Compound & Space group & System & Theory & Remark & Result \\
\hline
cubic perovskite BaNbO3 & Pm-3m & - & rSCAN & - & density of states within about 0.4 eV of the Fermi level 0.261 states/eV per atom \\
HfNbPd & P4/nmm & - & rMS-RPBEl & - & density of states within about 0.4 eV of the Fermi level 0.761 states/eV per atom \\
Hf2ZrPbSe8 & P3m1 & - & LDA & - & density of states within about 0.4 eV of the Fermi level 0.191 states/eV per atom \\
AgAu2Cu9 & P-3m1 & - & optPBE-vdW & - & density of states within about 0.4 eV of the Fermi level 0.277 states/eV per atom \\
LaAgHgGa2 & F222 & - & PBEsol+D3(BJ) & - & density of states within about 0.4 eV of the Fermi level 0.411 states/eV per atom \\
BaCaAu4Si4 & Cmmm & - & PBEsol & - & density of states within about 0.4 eV of the Fermi level 0.341 states/eV per atom; shear modulus (Hill average) 40.30 GPa; Young's modulus (Hill average) 106.3 GPa; highest zone-centre vibration of the computed cell 396.1 cm⁻¹; energy of mixing from CaAu2Si2 and BaAu2Si2 in the I4/mmm structure 11.38 meV/atom; Poisson's ratio (Hill average) 0.319 \\
ZrPtNiZn & Imm2 & - & SG4 & - & density of states within about 0.4 eV of the Fermi level 0.654 states/eV per atom \\
NbRh2Al3 & P4/mmm & - & r2SCAN & - & density of states within about 0.4 eV of the Fermi level 0.354 states/eV per atom \\
Sc4Zn3AgSn4 & Imm2 & - & PBEsol & - & density of states within about 0.4 eV of the Fermi level 0.433 states/eV per atom \\
B2Al4N5P & P3m1 & - & revTPSS & - & density of states within about 0.4 eV of the Fermi level 0.071 states/eV per atom \\
TaPd2 & C2/m & - & revTPSS & - & density of states within about 0.4 eV of the Fermi level 0.592 states/eV per atom \\
Cd5HgO6 & C2/m & - & r2SCAN+D3(BJ)-ATM & doubtful & density of states within about 0.4 eV of the Fermi level 0.241 states/eV per atom \\
La2Ni2ON3 & Fmmm & - & PBEsol & - & density of states within about 0.4 eV of the Fermi level 0.770 states/eV per atom; shear modulus (Hill average) 85.28 GPa; Young's modulus (Hill average) 219.4 GPa; highest zone-centre vibration of the computed cell 687.5 cm⁻¹; Poisson's ratio (Hill average) 0.286; longitudinal speed of sound in a polycrystal 6.204 km/s \\
BaSr2Zn & I4/mmm & - & r2SCAN+SOC & - & density of states within about 0.4 eV of the Fermi level 0.969 states/eV per atom; energy of mixing from Sr3Zn and Ba3Zn in the P4/mmm structure -8.975 meV/atom \\
Mg3Pb4S7 & R-3m & +0.75% uniaxial strain along [0001] & r2SCAN+SOC & - & density of states within about 0.4 eV of the Fermi level 0.046 states/eV per atom \\
CrIr3 & Pm-3m & - & PBEsol & - & density of states within about 0.4 eV of the Fermi level 0.751 states/eV per atom; spin polarisation near the Fermi level 36.26 %; largest spin moment on one atom 1.575 μB \\
In2PSb & C2/m & - & HSE06 & - & density of states within about 0.4 eV of the Fermi level 0.380 states/eV per atom \\
Cd2RuZn3 & R-3m & - & r2SCAN & - & density of states within about 0.4 eV of the Fermi level 0.364 states/eV per atom; highest zone-centre vibration of the computed cell 292.8 cm⁻¹ \\
Ti2CuZn & Cmmm & - & AM05 & - & density of states within about 0.4 eV of the Fermi level 1.198 states/eV per atom; spin polarisation near the Fermi level -2.90 %; largest spin moment on one atom 0.161 μB \\
Si5C3SnGe & Cm & - & r2SCAN & - & density of states within about 0.4 eV of the Fermi level 0.202 states/eV per atom; shear modulus (Hill average) 82.32 GPa; Young's modulus (Hill average) 199.8 GPa; highest zone-centre vibration of the computed cell 819.0 cm⁻¹; Poisson's ratio (Hill average) 0.214; longitudinal speed of sound in a polycrystal 7.235 km/s \\
Cu4Si & I4/m & - & optPBE-vdW & - & density of states within about 0.4 eV of the Fermi level 0.270 states/eV per atom \\
HgSb2 & P-3m1 & - & AM05 & - & density of states within about 0.4 eV of the Fermi level 0.359 states/eV per atom \\
Ca4La3YZn4 & Cm & - & r2SCAN+SOC & - & density of states within about 0.4 eV of the Fermi level 0.916 states/eV per atom; energy of mixing from CaLaZn and CaYZn in the I4mm structure 8.154 meV/atom \\
Pt5S3Se5Te2 & P3m1 & P = 2 GPa & HSE06+D3(BJ) & - & density of states within about 0.4 eV of the Fermi level 0.199 states/eV per atom \\